DFT results

formula	symmetry	method	result
K2NiF4-type Rb₂MgF₄	-	r²SCAN	heat of formation -3.37 eV atom⁻¹
rock-salt BaO	Fm3̄m	r²SCAN	Fröhlich binding energy for holes 236 meV; Fröhlich binding energy for electrons 145 meV